DFT results

At the DD-PBE0 on HSE06 geometries level, a Nb–Y defect pair (Nb_Zr–Y_Zr) in baddeleyite (ZrO2) (charge -1, spin 1/2, about C1 symmetry, nucleus: O with 3 Zr at 2.16 to 2.27 Å and 1 Nb at 2.17 Å, 2.17 Å from the atom with the most spin) shows an isotropic ¹⁷O hyperfine coupling a of 1.47 MHz, an axial ¹⁷O hyperfine coupling b (A∥ = a + 2b) of -3.01 MHz, a quadrupole coupling eQVzz/h of ¹⁷O of -0.99 MHz and a net spin on the atom (in its Voronoi cell) of 0.027 electrons.
At the hybrid DFT (HSE06) level, a Ca–Cu defect pair (Ca_Hf–Cu_i) in monoclinic HfO2 (charge +2, spin 1/2, about C1 symmetry, nucleus: O with 3 Hf at 2.02 to 2.11 Å, 4.91 Å from the atom with the most spin) shows an isotropic ¹⁷O hyperfine coupling a of -3.01 MHz, an axial ¹⁷O hyperfine coupling b (A∥ = a + 2b) of -3.51 MHz, a quadrupole coupling eQVzz/h of ¹⁷O of 0.57 MHz, a field-gradient asymmetry η of 0.71, a net spin on the atom (in its Voronoi cell) of 0.019 electrons and a net s spin on the atom (in its PAW sphere) of 0.001 electrons.
According to hybrid DFT (HSE06), Ag on Hf's site in HfZrO4 (space group Pc) (polar orthorhombic phase, Hf and Zr in alternate (001) planes, charge +1, spin 1, about C1 symmetry, nucleus: O with 2 Zr at 2.10 to 2.11 Å, 1 O at 2.19 Å and 1 Hf at 2.67 Å, 4.67 Å from the atom with the most spin) (remark: a lower, rearranged state exists) has an isotropic ¹⁷O hyperfine coupling a of -23.2 MHz, an axial ¹⁷O hyperfine coupling b (A∥ = a + 2b) of -46.4 MHz, a quadrupole coupling eQVzz/h of ¹⁷O of -9.95 MHz, a field-gradient asymmetry η of 0.24, a net spin on the atom (in its Voronoi cell) of 0.578 electrons and a net s spin on the atom (in its PAW sphere) of 0.010 electrons.
According to DD-PBE0 on HSE06 geometries, Li on Ga's site next to interstitial H in β-Ga2O3 (space group C2/m) (charge 0, spin 1/2, on the Ga site with 4 O at a mean 1.84 Å, about C1 symmetry, nucleus: O with 3 Ga at 1.85 to 2.00 Å, 2.5 Å from the atom with the most spin) has an isotropic ¹⁷O hyperfine coupling a of -34.0 MHz, an axial ¹⁷O hyperfine coupling b (A∥ = a + 2b) of -22.7 MHz, a quadrupole coupling eQVzz/h of ¹⁷O of 3.43 MHz and a net spin on the atom (in its Voronoi cell) of 0.128 electrons.
According to hybrid DFT (HSE06), a Ga–vacancy defect pair (Ga_Al–V_Al) in sapphire (Al2O3) (charge -1, spin 1, about C1 symmetry, nucleus: O with 3 Al at 1.87 to 1.99 Å, with the most spin) has an isotropic ¹⁷O hyperfine coupling a of -26.7 MHz, an axial ¹⁷O hyperfine coupling b (A∥ = a + 2b) of -62.2 MHz, a quadrupole coupling eQVzz/h of ¹⁷O of -13.1 MHz, a field-gradient asymmetry η of 0.21, a net spin on the atom (in its Voronoi cell) of 0.804 electrons and a net s spin on the atom (in its PAW sphere) of 0.013 electrons.
According to PBEsol on HSE06 geometries, a N–Na defect pair (N_O–Na_Mg) in B1 MgO (charge +1, spin 1/2, about Cs symmetry, nucleus: O with 6 Mg at 2.09 to 2.15 Å, 2.71 Å from the atom with the most spin, mean of 2 alike) (remark: this charge is never the stable one) has an isotropic ¹⁷O hyperfine coupling a of -2.65 MHz, an axial ¹⁷O hyperfine coupling b (A∥ = a + 2b) of -5.98 MHz and a net spin on the atom (in its Voronoi cell) of 0.036 electrons.
According to hybrid DFT (HSE06), an Y–H defect pair (Y_Hf–H_i) in zircon-type HfSiO4 (charge +1, spin 1/2, about C1 symmetry, nucleus: O with 1 Si at 1.66 Å and 2 Hf at 2.20 to 2.26 Å, 2.43 Å from the atom with the most spin) has an isotropic ¹⁷O hyperfine coupling a of -40.1 MHz, an axial ¹⁷O hyperfine coupling b (A∥ = a + 2b) of -48.2 MHz, a quadrupole coupling eQVzz/h of ¹⁷O of 3.83 MHz, a field-gradient asymmetry η of 0.80, a net spin on the atom (in its Voronoi cell) of 0.290 electrons and a net s spin on the atom (in its PAW sphere) of 0.007 electrons.